BiO4Sr2 (space group Pbam, orthorhombic); r²SCAN; resistivity times mean free path along worst axis 82.8 ×10⁻¹⁶ Ω m²
Ag3BaCd2 (space group P6/mmm, hexagonal); r²SCAN; resistivity times mean free path along worst axis 21.7 ×10⁻¹⁶ Ω m²
CuHfIn (space group P6_3mc, hexagonal); r²SCAN; resistivity times mean free path along worst axis 56.4 ×10⁻¹⁶ Ω m²
AgCuSb (space group I4/mmm, tetragonal); r²SCAN; resistivity times mean free path along worst axis 15.0 ×10⁻¹⁶ Ω m²
La8Cu2Al (space group C2/m); r²SCAN; resistivity times mean free path along worst axis 31.2 ×10⁻¹⁶ Ω m²
La5NbN6 (space group C2/m); r²SCAN; resistivity times mean free path along worst axis 24.3 ×10⁻¹⁶ Ω m²
MoNb3Ta4 (space group P4/mmm, tetragonal); r²SCAN; resistivity times mean free path along worst axis 7.56 ×10⁻¹⁶ Ω m²
CrF2SeSn (space group P4/mmm, tetragonal); r²SCAN; resistivity times mean free path along worst axis 78.1 ×10⁻¹⁶ Ω m²; spin polarisation of current 99 %